r2SCAN gives an O atom (bonded to 1 In and 2 Ga; 3.38 Å from the defect) at interstitial H (charge -1; as a hydroxyl; nearest metals Ga at 2.3 Å, Ga at 2.8 Å, In at 3.3 Å, In at 3.3 Å and In at 3.6 Å) in amorphous InGaZnO₄ cooled from the melt at 270 K/ps (remark: such values missed their lab check; a learned potential made the glass; metals trap two of the electrons, and in HSE06 such forms are almost never as stable as charge +1) a ¹⁷O QCC (C_Q) of 5.97 MHz and an EFG tensor asymmetry of 0.39.